Simulation summary

Crystal	Symmetry	Case	Theory	Result
Ca4Bi2O	I4/mmm	+1.5% uniaxial strain along [100]	DFT (r2SCAN)	calculated band gap 1.13 eV
WCo₄Ga₃	P4/mmm, no. 123	-	OFR2	electronic DOS in a window of about ±0.2 eV centered on the Fermi energy 0.602 states/eV per atom
Ir3Al	I4/mcm	-	MS-PBEl	electronic DOS in a window of about ±0.2 eV centered on the Fermi energy 0.734 states/eV per atom
Ca₃Hf₂Te₇	I4/mmm, no. 139	-	DFT (r2SCAN)	electronic DOS in a window of about ±0.4 eV centered on the Fermi energy 0.186 states/eV per atom
Pb2SiC	R3m	at 1.5 GPa	DFT (PBEsol)	electronic DOS in a window of about ±0.2 eV centered on the Fermi energy 0.304 states/eV per atom
HfAuGeSi	P4/nmm, no. 129	-	MACE-MPA-0 (machine-learned potential)	cell volume per atom 17.4 Å^3/atom
Mg₂Sc₆O	Fm-3m, no. 225	-4.5% biaxial strain in the (110) plane, other dimensions held	rev-vdW-DF2	electronic DOS in a window of about ±0.2 eV centered on the Fermi energy 1.035 states/eV per atom
Pb₂RuTaO₆	P4/mmm, no. 123	-	DFT (PBEsol)	cell volume per atom 12.7 Å^3/atom
LiMnAsO	Pmma	-	DFT (PBEsol)	cell volume per atom 13.7 Å^3/atom
Ba₄AsBr₅	Immm, no. 71	-	MACE-MPA-0 (machine-learned potential)	B_0 20 GPa
MnPtNiSn	F-43m	at 4 GPa	WC	electronic DOS in a window of about ±0.2 eV centered on the Fermi energy 0.595 states/eV per atom; mean Fermi velocity ⟨v_F⟩ 4.992 10⁵ m/s; spin polarization near the Fermi level -27.10 %; max. atomic spin moment m_s 3.501 μB
Ti4PdPtNi2Si4	Pm	on the lattice of Hf4PdPtNi2Si4	HSE03	calculated band gap 0.76 eV